[scalar-relativistic r2SCAN] free pair of neutral sodium and yttrium atoms, lowest-energy state found, separate α and β spatial orbitals: net number of unpaired spins (1.5 Å apart) = 2, net number of unpaired spins (1.6 Å apart) = 2, net number of unpaired spins (1.8 Å apart) = 2, net number of unpaired spins (2 Å apart) = 2, net number of unpaired spins (2.2 Å apart) = 2, net number of unpaired spins (2.4 Å apart) = 2
[scalar-relativistic r2SCAN] an isolated pair of neutral Kr and Os atoms, lowest electronic state found, spin-unrestricted: net number of unpaired spins (2.4 Å apart) = 4, net number of unpaired spins (2.6 Å apart) = 4, net number of unpaired spins (2.8 Å apart) = 4, net number of unpaired spins (3 Å apart) = 4, net number of unpaired spins (3.25 Å apart) = 4
[scalar-relativistic r2SCAN] free pair of neutral rubidium and tellurium atoms, lowest-energy state found, separate α and β spatial orbitals: net number of unpaired spins (0.7 Å apart) = 1, net number of unpaired spins (0.8 Å apart) = 1, net number of unpaired spins (0.9 Å apart) = 1, net number of unpaired spins (1 Å apart) = 1, net number of unpaired spins (1.1 Å apart) = 1, net number of unpaired spins (1.2 Å apart) = 1
[scalar-relativistic Hartree-Fock] an isolated pair of neutral Cd and Hf atoms, lowest electronic state found, spin-unrestricted (remark: unlike r2SCAN's): net number of unpaired spins (0.7 Å apart) = 6, net number of unpaired spins (2.2 Å apart) = 4, net number of unpaired spins (2.4 Å apart) = 4